Computed values

crystal & space group & method & B$_{0}$ [GPa] \\
\hline
ordered Rb$_{0.5}$K$_{3.5}$HClBr$_2$ & Cm, no. 8 & PET-OMat-S (machine-learned potential) & 13 \\
intermetallic Co$_{2}$PdNi$_{4}$ & R3m & SevenNet-l3i5 (machine-learned potential) & 247 \\
Rb$_{2}$TcCl$_{2}$Br$_{4}$ & I4/mmm & DFT-PBEsol & 15 \\
VMoAs4 & Cm & DFT-PBEsol & 145 \\
calcium gold tin nitride Ca$_{4}$AuSnN$_{2}$ & Amm2 & DFT-PBEsol & 56 \\
intermetallic LaSc$_{5}$Rh$_{4}$ & P4/mmm & PET-OMat-S (machine-learned potential) & 80 \\
PdPS & P213 & DFT-PBEsol & 130 \\
intermetallic Mg$_{2}$Pd$_{2}$In$_{3}$ & C2/m & MACE-MPA-0 (machine-learned potential) & 64 \\
Ti$_{2}$NbNi$_{3}$Cu$_{3}$Al$_{3}$ & Imm2 & MACE-MPA-0 (machine-learned potential) & 158 \\
intermetallic Pt$_{4}$NiPd$_{5}$Cu$_{2}$ & I4/mmm & EAM (force field) & 198 \\
intermetallic ScAuCuGa & F-43m & DFT-PBEsol & 123 \\
intermetallic La$_{2}$Pd$_{6}$Zn & P-3m1 & PET-OMAD-S (machine-learned potential) & 106 \\
intermetallic V$_{2}$Fe$_{3}$Al & P4/mmm & PET-OMat-S (machine-learned potential) & 186 \\
CaScMg4Cu4 & P-1 & DFT-HSE06 & 51 \\
cesium potassium sodium selenide CsKNa$_{2}$Se$_{2}$ & P2$_{1}$/m & MACE-MPA-0 (machine-learned potential) & 20 \\
Cs2NaLiTe2 & P-4m2 & DFT-PBEsol & 17 \\